Task: estimate the r2SCAN+rVV10 result for triclinic C11H11N3S2 in P-1.
Answer: electron effective mass at 13° from the normal to the bc plane 1.6 m_0, m_e* at 4° from b 5.1 m_0 and conduction-band effective mass at 2° from the normal to the (001) plane 23 m_0

Task: estimate the r2SCAN+rVV10 result for tetragonal TlHgI in P4/nmm.
Answer: in-plane electron effective mass m*_ab 0.20 m_0 and electron m* (∥ c) 0.18 m_0

Q: What does r2SCAN+rVV10 give for trigonal ScInSnBr6 in P312?
A: The in-plane electron effective mass m*_ab is 10 m_0 and the electron m* (∥ c) is 2.7 m_0.

Task: estimate the r2SCAN+U+rVV10 result for TlNiCrCl6 in P312.
Answer: in-plane electron effective mass m*_ab 7.4 m_0

Task: estimate the r2SCAN+U result for BiCrTiO6 in P42nm.
Answer: in-plane electron effective mass m*_ab 1.0 m_0 and electron m* (∥ c) 4.0 m_0

Task: estimate the r2SCAN+rVV10 result for rhombohedral K4SmHo3Se8 in R-3m.
Answer: in-plane electron effective mass m*_ab 0.49 m_0 and electron m* (∥ c) 0.76 m_0

Task: estimate the DFT (r2SCAN) result for NaZn4AsP2 in R-3m.
Answer: in-plane electron effective mass m*_ab 0.25 m_0 and electron m* (∥ c) 0.33 m_0

Task: estimate the DFT (r2SCAN) result for rhombohedral CuNiFe2Cr8S16 in R3m.
Answer: in-plane electron effective mass m*_ab 3.7 m_0 and electron m* (∥ c) 4.6 m_0

Task: estimate the DFT (r2SCAN) result for monoclinic BaGa2Si2O8 in P21/c.
Answer: electron effective mass in a direction tilted 21 degrees from the c axis 0.46 m_0, conduction-band effective mass along b 0.47 m_0 and electron effective mass at 21° from the normal to the bc plane 0.49 m_0

Q: What does r2SCAN+rVV10 give for monoclinic LiUBr2Cl4 in C2?
A: The conduction-band effective mass along b is 32 m_0.

Q: What does DFT (r2SCAN) give for orthorhombic Ag5SbS4Br2 in Amm2?
A: The conduction-band effective mass along b is 0.19 m_0, the electron m* (∥ c) is 0.28 m_0 and the m_e*[100] is 0.29 m_0.

Task: estimate the DFT (r2SCAN) result for trigonal CdVSbO6 in P-31c.
Answer: in-plane electron effective mass m*_ab 0.88 m_0

Task: estimate the r2SCAN+rVV10 result for triclinic Li2CaIrCl8 in P-1.
Answer: electron effective mass at 11° from the normal to the bc plane 12 m_0 and m_e* at 11° from b 20 m_0

Task: estimate the r2SCAN+rVV10 result for CuAu-ordered GaSb0.5As0.5.
Answer: in-plane electron effective mass m*_ab 0.045 m_0 and electron m* (∥ c) 0.048 m_0

Task: estimate the DFT (r2SCAN) result for monoclinic K2PbHgF8 in P2/m.
Answer: electron effective mass at 6° from the normal to the bc plane 0.93 m_0, electron effective mass in a direction tilted 6 degrees from the c axis 1.2 m_0 and conduction-band effective mass along b 1.3 m_0

Q: What does r2SCAN+U give for CaCoPoO5 in C2/c?
A: The conduction-band effective mass along b is 0.42 m_0, the electron effective mass perpendicular to the bc plane is 0.47 m_0 and the electron m* (∥ c) is 0.66 m_0.

Q: What does r2SCAN+rVV10 give for La2GeBr2 in P-3m1?
A: The in-plane electron effective mass m*_ab is 0.32 m_0 and the electron m* (∥ c) is 0.95 m_0.

Task: estimate the DFT (r2SCAN) result for orthorhombic RbBiCr2O8 in Pnna.
Answer: m_e*[100] 0.87 m_0 and electron m* (∥ c) 2.0 m_0

Task: estimate the r2SCAN+U result for monoclinic BiMgCoO5 in P21/c.
Answer: electron effective mass m_e* at 4° to [101] 0.68 m_0, conduction-band effective mass along b 0.72 m_0 and effective mass m_n* for electrons 21° away from the a axis 0.94 m_0

Q: What does r2SCAN+rVV10 give for trigonal VMo2Se2S4 in P3m1?
A: The in-plane electron effective mass m*_ab is 0.50 m_0.

Q: What does r2SCAN+rVV10 give for rhombohedral Na2TlHoBr6 in R3?
A: The in-plane electron effective mass m*_ab is 2.3 m_0 and the electron m* (∥ c) is 2.8 m_0.

Q: What does r2SCAN+rVV10 give for triclinic C12H10Cl2CuN2O5 in P-1?
A: The conduction-band effective mass along b is 24 m_0.

Q: What does DFT (r2SCAN) give for orthorhombic Rb2O2H2SeCl4 in Cmc21?
A: The conduction-band effective mass along b is 0.72 m_0, the m_e*[100] is 0.77 m_0 and the electron m* (∥ c) is 15 m_0.

Q: What does DFT (r2SCAN) give for tetragonal KNa2CuO2 in I4mm?
A: The in-plane electron effective mass m*_ab is 1.1 m_0 and the electron m* (∥ c) is 0.52 m_0.